DFT results

* TiSn7O16 (Immm): DFT-r2SCAN number of electrons in occupied 2p states per O atom 5.0, occupied O 2p band center relative to the valence band maximum -2.50 eV
* NiZnGe (F-43m): DFT-r2SCAN number of electrons in occupied 3d states per Ni atom 9.0, DOS-weighted average of E − E_F over occupied Ni 3d states -2.14 eV, number of electrons in occupied 3d states per Zn atom 10, DOS-weighted average of E − E_F over occupied Zn 3d states -7.38 eV, number of electrons in occupied 4s states per Ge atom 1.6, DOS-weighted average of E − E_F over occupied Ge 4s states -8.86 eV
* CaSnO3 (P21/c): DFT-r2SCAN number of electrons in occupied 5s states per Sn atom 0.7, occupied Sn 5s band center relative to the valence band maximum -6.04 eV, number of electrons in occupied 5p states per Sn atom 0.9, occupied Sn 5p band center relative to the valence band maximum -3.34 eV, number of electrons in occupied 2p states per O atom 5.1, occupied O 2p band center relative to the valence band maximum -1.70 eV
* Y2GaSi (P21/m): DFT-r2SCAN number of electrons in occupied 3p states per Si atom 3.0, DOS-weighted average of E − E_F over occupied Si 3p states -2.53 eV
* La3MoC3 (Cmcm): DFT-r2SCAN number of electrons in occupied 5d states per La atom 2.0, number of electrons in occupied 4f states per La atom 0.2, DOS-weighted average of E − E_F over occupied La 4f states -1.98 eV, number of electrons in occupied 4d states per Mo atom 4.9, number of electrons in occupied 2p states per C atom 3.2, DOS-weighted average of E − E_F over occupied C 2p states -2.30 eV
* C36H36N2Si2 (P-1): r2SCAN+rVV10 number of electrons in occupied 2p states per C atom 2.9, occupied C 2p band center relative to the valence band maximum -5.06 eV
* TiSn6F16 (C2/c): r2SCAN+rVV10 number of electrons in occupied 2p states per F atom 5.6, occupied F 2p band center relative to the valence band maximum -4.19 eV
* LaNiPd (P-6m2): DFT-r2SCAN number of electrons in occupied 4d states per Pd atom 9.3, DOS-weighted average of E − E_F over occupied Pd 4d states -3.54 eV
* Li5La5Si4N12 (P-4b2): DFT-r2SCAN number of electrons in occupied 2p states per N atom 4.3, occupied N 2p band center relative to the valence band maximum -1.84 eV
* YZnAsO (R-3m): DFT-r2SCAN number of electrons in occupied 4p states per As atom 4.5, occupied As 4p band center relative to the valence band maximum -3.12 eV, number of electrons in occupied 2p states per O atom 4.9, occupied O 2p band center relative to the valence band maximum -4.75 eV
* RhPdGa2 (P4/mmm): DFT-r2SCAN number of electrons in occupied 4d states per Rh atom 8.4, DOS-weighted average of E − E_F over occupied Rh 4d states -2.97 eV, number of electrons in occupied 4d states per Pd atom 9.2, DOS-weighted average of E − E_F over occupied Pd 4d states -4.14 eV, number of electrons in occupied 4s states per Ga atom 1.0, DOS-weighted average of E − E_F over occupied Ga 4s states -7.93 eV
* ordered Cs1.5K0.5CdPb (Pm): DFT-r2SCAN number of electrons in occupied 6s states per Pb atom 1.8, occupied Pb 6s band center relative to the valence band maximum -7.84 eV, number of electrons in occupied 6p states per Pb atom 3.9, occupied Pb 6p band center relative to the valence band maximum -0.85 eV
* Hf2GaTe (Cmcm): r2SCAN+rVV10 number of electrons in occupied 5s states per Te atom 1.7, DOS-weighted average of E − E_F over occupied Te 5s states -12.47 eV, number of electrons in occupied 5p states per Te atom 4.3, DOS-weighted average of E − E_F over occupied Te 5p states -4.12 eV
* VNiRhZn (P4mm): DFT-r2SCAN number of electrons in occupied 3d states per V atom 3.9, DOS-weighted average of E − E_F over occupied V 3d states -2.28 eV, number of electrons in occupied 3d states per Ni atom 8.9, DOS-weighted average of E − E_F over occupied Ni 3d states -2.39 eV, number of electrons in occupied 4d states per Rh atom 8.4, DOS-weighted average of E − E_F over occupied Rh 4d states -3.15 eV
* Ca2HgCl6 (C2/m): r2SCAN+rVV10 number of electrons in occupied 5d states per Hg atom 10, occupied Hg 5d band center relative to the valence band maximum -5.04 eV, number of electrons in occupied 3p states per Cl atom 5.7, occupied Cl 3p band center relative to the valence band maximum -1.54 eV
* V3Ru3Rh2 (Pmmm): DFT-r2SCAN number of electrons in occupied 3d states per V atom 3.8, DOS-weighted average of E − E_F over occupied V 3d states -2.11 eV, number of electrons in occupied 4d states per Ru atom 7.3, DOS-weighted average of E − E_F over occupied Ru 4d states -2.90 eV, number of electrons in occupied 4d states per Rh atom 8.2, DOS-weighted average of E − E_F over occupied Rh 4d states -3.20 eV
* Ti5FeSb2 (I4/mcm): DFT-r2SCAN number of electrons in occupied 3d states per Ti atom 3.0, DOS-weighted average of E − E_F over occupied Ti 3d states -1.49 eV, number of electrons in occupied 3d states per Fe atom 6.7, DOS-weighted average of E − E_F over occupied Fe 3d states -2.56 eV, number of electrons in occupied 5s states per Sb atom 1.5, DOS-weighted average of E − E_F over occupied Sb 5s states -10.46 eV
* Ni2Pt9In (P4/mmm): DFT-r2SCAN number of electrons in occupied 5p states per In atom 2.1, DOS-weighted average of E − E_F over occupied In 5p states -4.88 eV
* Ba6IrGa (Pm): DFT-r2SCAN number of electrons in occupied 4p states per Ga atom 2.8, DOS-weighted average of E − E_F over occupied Ga 4p states -2.05 eV
* CaIrIn (Pnma): DFT-r2SCAN number of electrons in occupied 5d states per Ir atom 8.5, DOS-weighted average of E − E_F over occupied Ir 5d states -1.97 eV, number of electrons in occupied 5s states per In atom 1.3, DOS-weighted average of E − E_F over occupied In 5s states -5.92 eV, number of electrons in occupied 5p states per In atom 2.2, DOS-weighted average of E − E_F over occupied In 5p states -3.00 eV
* K2ScTe3O12 (R-3m): DFT-r2SCAN number of electrons in occupied 3p states per K atom 6.0, DOS-weighted average of E − E_F over occupied K 3p states -11.61 eV, number of electrons in occupied 3d states per Sc atom 1.2, DOS-weighted average of E − E_F over occupied Sc 3d states -2.59 eV, number of electrons in occupied 5s states per Te atom 0.6, DOS-weighted average of E − E_F over occupied Te 5s states -9.59 eV
* CrH2P3O10·2H2O (P2/c): r2SCAN+U+rVV10 number of electrons in occupied 2p states per O atom 5.0, occupied O 2p band center relative to the valence band maximum -4.04 eV
* K4Ti2(PO4)F9 (P21/c): DFT-r2SCAN number of electrons in occupied 3p states per K atom 6.0, occupied K 3p band center relative to the valence band maximum -10.54 eV, number of electrons in occupied 3d states per Ti atom 1.8, occupied Ti 3d band center relative to the valence band maximum -3.92 eV, number of electrons in occupied 3p states per P atom 1.0, occupied P 3p band center relative to the valence band maximum -4.52 eV
* BiInS2 (R-3m): r2SCAN+rVV10 number of electrons in occupied 6s states per Bi atom 2.0, DOS-weighted average of E − E_F over occupied Bi 6s states -11.03 eV, number of electrons in occupied 6p states per Bi atom 2.2, number of electrons in occupied 5s states per In atom 1.8, DOS-weighted average of E − E_F over occupied In 5s states -3.60 eV, number of electrons in occupied 5p states per In atom 1.1
* YZnAl2 (Cmcm): DFT-r2SCAN number of electrons in occupied 4d states per Y atom 2.4, DOS-weighted average of E − E_F over occupied Y 4d states -2.30 eV, number of electrons in occupied 3d states per Zn atom 9.9, DOS-weighted average of E − E_F over occupied Zn 3d states -8.01 eV, number of electrons in occupied 3p states per Al atom 2.5, DOS-weighted average of E − E_F over occupied Al 3p states -3.19 eV
* BaYPt2 (P4/mmm): DFT-r2SCAN number of electrons in occupied 5p states per Ba atom 5.9, DOS-weighted average of E − E_F over occupied Ba 5p states -13.94 eV, number of electrons in occupied 4d states per Y atom 2.0, DOS-weighted average of E − E_F over occupied Y 4d states -3.25 eV, number of electrons in occupied 5d states per Pt atom 9.2, DOS-weighted average of E − E_F over occupied Pt 5d states -3.05 eV
* RbNpSe2 (R-3m): r2SCAN+rVV10 number of electrons in occupied 4p states per Rb atom 6.0, occupied Rb 4p band center relative to the valence band maximum -11.85 eV, number of electrons in occupied 6d states per Np atom 1.9, number of electrons in occupied 5f states per Np atom 4.2, occupied Np 5f band center relative to the valence band maximum -0.74 eV, number of electrons in occupied 4p states per Se atom 4.8
* Sn4GeTe5 (I4): r2SCAN+rVV10 number of electrons in occupied 5s states per Sn atom 1.9, occupied Sn 5s band center relative to the valence band maximum -6.46 eV, number of electrons in occupied 5p states per Sn atom 2.0, number of electrons in occupied 4s states per Ge atom 1.9, occupied Ge 4s band center relative to the valence band maximum -7.70 eV, number of electrons in occupied 4p states per Ge atom 2.1
* Sc8C3S4F (R-3m): DFT-r2SCAN number of electrons in occupied 3d states per Sc atom 1.7, DOS-weighted average of E − E_F over occupied Sc 3d states -3.18 eV, number of electrons in occupied 2p states per C atom 3.5, DOS-weighted average of E − E_F over occupied C 2p states -2.61 eV, number of electrons in occupied 3p states per S atom 4.8, DOS-weighted average of E − E_F over occupied S 3p states -5.03 eV
* AgBiSn2S4 (P2/m): DFT-r2SCAN number of electrons in occupied 4d states per Ag atom 9.9, DOS-weighted average of E − E_F over occupied Ag 4d states -3.57 eV, number of electrons in occupied 6s states per Bi atom 1.9, DOS-weighted average of E − E_F over occupied Bi 6s states -11.21 eV, number of electrons in occupied 6p states per Bi atom 2.2, number of electrons in occupied 5s states per Sn atom 1.9
* Ra3MnO5 (I4/mcm): r2SCAN+U number of electrons in occupied 3d states per Mn atom 4.9, occupied Mn 3d band center relative to the valence band maximum -4.23 eV, number of electrons in occupied 2p states per O atom 5.2, occupied O 2p band center relative to the valence band maximum -2.80 eV
* CuAu-ordered In0.5Ga0.5P (P-4m2): DFT-r2SCAN number of electrons in occupied 3p states per P atom 3.8, occupied P 3p band center relative to the valence band maximum -2.84 eV